DFT results

Formula, Symmetry, Case, Functional, Remark, Result
Cu2ZrTe3, C2/m, "tellurium self-interstitial, under the most favorable growth conditions for the defect", r2SCAN+rVV10 with HSE06 band edges, further charges may be stable, ΔEf(q = 0) with the Fermi energy at the VBM 1.66 eV
MgIn2N2, R-3m, "(10-11) surface, In-terminated, with N beneath", DFT (r2SCAN), -, work function φ 4.44 eV
In8SbAs7, F-43m, "neutral vacant antimony site, Sb-rich growth conditions", r2SCAN+rVV10, -, E_f 2.37 eV
Pb5ZrTi4O15, Cmm2, "(130) surface, PbO-terminated, with O beneath, from the bulk band edges", DFT (r2SCAN), -, CBM depth below vacuum 3.23 eV
CsAsSe2, Pbca, "selenium self-interstitial, under the most favorable growth conditions for the defect", r2SCAN+rVV10 with HSE06 band edges, further charges may be stable, defect formation energy E^f for a mid-gap Fermi level 0.79 eV
Zn5TeSe4, I-4m2, vacant tellurium site, DD-RSH-CAM, -, transition level (+2/0) above Ev 1.32 eV; transition level (+2/0) below Ec 1.29 eV
Pb(OH)I, Pnma, -, r2SCAN with HSE06 band edges, -, p-type doping limit above the VBM 0.66 eV
cubic K2PtBr6, Fm-3m, "(331) surface, terminated by 2 Br (out of KBr3), with KBr (out of KBr3) and Pt beneath, from the bulk band edges", r2SCAN+rVV10, -, ionization energy 6.78 eV
Cs2Mo3As3, P-6m2, "(11-20) surface, ending in 2 As over Cs", r2SCAN+rVV10, -, work function φ 3.13 eV
wurtzite ZnO, -, "interstitial calcium (Ca(i)) diffusion, q=+2", RPA+ on r2SCAN's orbitals, "In r2SCAN a form with the displaced host atom further from the guest, or the host further rearranged, lies up to 0.3 eV below the lowest compact form; this method missed its lab check", (0 0 1) in-plane migration barrier 0.47 eV
Ca3Ga4, Immm, "(101) surface, ending in Ca over Ca and Ga", DFT (r2SCAN), -, work function φ 2.37 eV
YGeSi (26.7% Si), Cmcm, random-alloy phase, DFT (r2SCAN), -, enthalpy of mixing 3.3 meV atom⁻¹; regular solution parameter Ω 0.034 eV per shared site; crystal density 5.54 g/cc; excess volume over the linear Vegard interpolation between end members -0.1 %